First-principles data

clean (0001) facet of Ru, tetrakis(dimethylamido)hafnium adsorbed on a full inhibitor layer of benzenethiol (bound by PhSH → C6H5S* + ½ H2; 1.9 per nm²), less one molecule per cell,, surface cell area 1.57 nm² by r2SCAN+rVV10 (remark: not checked against measurements; the inhibitors move aside, over an unknown barrier) -> E_ads of the molecule (negative = bound) -2.86 eV
bare W(110), bis(acetylacetonato)dioxomolybdenum adsorbed on a full inhibitor layer of butanethiol (bound by BuSH → C4H9S* + ½ H2; 6.1 per nm²), less one molecule per cell,, 1.48 nm² cell by optB88-vdW//r2SCAN+rVV10 (remark: not checked against measurements; the reference layer relaxed to a lower form) -> E_ads of the molecule (negative = bound) -1.14 eV
clean (111) facet of Cu, (2,4-dimethylpentadienyl)(ethylcyclopentadienyl)ruthenium adsorbed on a full inhibitor layer of acetylacetone (enol) (bound by Hacac → C5H7O2* + ½ H2; 2.7 per nm²), less one molecule per cell,, surface cell area 1.48 nm² by r2SCAN+rVV10 (remark: not checked against measurements) -> E_ads of the molecule (negative = bound) -1.15 eV
Si₀.₅Ge₀.₅(100) with Si–Ge dimers each carrying OH on the Si and H on the Ge, the OH alternating sides along the row, bis(ethylcyclopentadienyl)ruthenium adsorbed, surface cell area 1.22 nm² by HSE06-D3(BJ)//r2SCAN+rVV10 (remark: not checked against measurements; one random arrangement of the alloy) -> E_ads of the molecule (negative = bound) -1.07 eV